{"formula": "ordered Hf0.5Zr0.5O2", "sg": "Pc", "case": "defect pair of a Ti dopant on a Hf site and an Al dopant on a Zr site, polar orthorhombic phase, Hf and Zr in alternate (001) planes, charge 0, spin 1/2, about C1 symmetry, nucleus: Zr with 7 O at 2.03 to 2.46 Å, 2.46 Å from the atom with the most spin", "xc": "DD-PBE0 on HSE06 geometries", "remark": "a lower, rearranged state exists; the isotropic part is numerically unsure by about 3 MHz; the isotropic part lacks core polarization", "isotropic component of the ⁹¹Zr hyperfine tensor [MHz]": 5.33}
{"formula": "m-zirconia", "case": "defect pair of a Ti dopant on a Zr site and a N dopant on an O site, charge +2, spin 1/2, on the O site with 3 Zr at a mean 2.09 Å, about C1 symmetry, nucleus: Zr with 7 O at 2.07 to 2.28 Å, 3.12 Å from the atom with the most spin", "xc": "r²SCAN on HSE06 geometries", "remark": "hardly checked against measurements for such a metal; the isotropic part is numerically unsure by about 3 MHz; the isotropic part lacks core polarization; in a test radical the isotropic part was over 25% off the all-electron value", "isotropic component of the ⁹¹Zr hyperfine tensor [MHz]": -13.4}